First-principles data

- β-trisilicon tetranitride, P_Si-B_Si pair, charge +1, spin 1/2, about C1 symmetry, nucleus: Si with 4 N at 1.72 to 1.82 Å, 1.82 Å from the atom with the most spin: HSE06 (remark: the isotropic part lacks core polarization) principal ²⁹Si hyperfine value (smallest in size) 26.2 MHz, principal ²⁹Si hyperfine value (middle in size) 26.5 MHz, principal ²⁹Si hyperfine value (largest in size) 27.2 MHz
- 4H-carborundum, F_C center, 4H polytype, charge 0, spin 1/2, on the quasi-cubic site of C, about Cs symmetry, nucleus: Si with 4 C at 1.89 to 1.90 Å, 2.65 Å from the atom with the most spin, mean of 2 alike: HSE06 (remark: the isotropic part lacks core polarization) principal ²⁹Si hyperfine value (smallest in size) -9.92 MHz, principal ²⁹Si hyperfine value (middle in size) -10.1 MHz, principal ²⁹Si hyperfine value (largest in size) -15.0 MHz
- diamond cubic elemental silicon [Fd3̄m, cubic], Reᵢ center, charge 0, spin 1/2, about D2 symmetry, nucleus: Si with 4 Si at 2.35 to 2.36 Å, 4.5 Å from the atom with the most spin, mean of 4 alike, the lower in isotropic coupling's size of 2 such: HSE06 (remark: sensitive to the k-mesh; the isotropic part lacks core polarization) principal ²⁹Si hyperfine value (smallest in size) -11.1 MHz, principal ²⁹Si hyperfine value (middle in size) -11.8 MHz, principal ²⁹Si hyperfine value (largest in size) -12.9 MHz
- α-quartz SiO2 [P3221], B on Si's site, charge 0, spin 1/2, about C1 symmetry, nucleus: Si with 4 O at 1.61 Å, 4.14 Å from the atom with the most spin: HSE06 (remark: the isotropic part lacks core polarization) principal ²⁹Si hyperfine value (smallest in size) -0.51 MHz, principal ²⁹Si hyperfine value (middle in size) -0.55 MHz, principal ²⁹Si hyperfine value (largest in size) -1.55 MHz
- zinc-blende SiGe, V_Si center, an ordered alloy, charge -2, spin 1, about C3v symmetry, nucleus: Si with 4 Ge at 2.40 to 2.44 Å, 2.44 Å from the atom with the most spin, mean of 6 alike: HSE06 (remark: the ground state is unsure; the isotropic part lacks core polarization) principal ²⁹Si hyperfine value (smallest in size) -11.9 MHz, principal ²⁹Si hyperfine value (middle in size) -12.8 MHz, principal ²⁹Si hyperfine value (largest in size) -21.6 MHz
- sinoite (disilicon dinitride oxide), O_N center, charge 0, spin 1/2, about C1 symmetry, nucleus: Si with 1 O at 1.62 Å and 2 N at 1.75 Å, with the most spin: HSE06 (remark: this charge is never the stable one; the isotropic part lacks core polarization) principal ²⁹Si hyperfine value (smallest in size) -924 MHz, principal ²⁹Si hyperfine value (middle in size) -925 MHz, principal ²⁹Si hyperfine value (largest in size) -1105 MHz
- beta-gallium sesquioxide, Oᵢ-Si_Ga pair, charge 0, spin 1/2, on the Ga site with 4 O at a mean 1.84 Å, about C1 symmetry, nucleus: Si with 5 O at 1.69 to 1.76 Å, part of the defect, 1.7 Å from the atom with the most spin: HSE06 (remark: this charge is never the stable one; the isotropic part lacks core polarization) principal ²⁹Si hyperfine value (smallest in size) 34.1 MHz, principal ²⁹Si hyperfine value (middle in size) 37.4 MHz, principal ²⁹Si hyperfine value (largest in size) 39.3 MHz